Computed values

Within DFT-PBEsol, α-CsPbCl3 is found to have a reciprocal of the direction-averaged inverse hole effective mass of 0.169 m₀.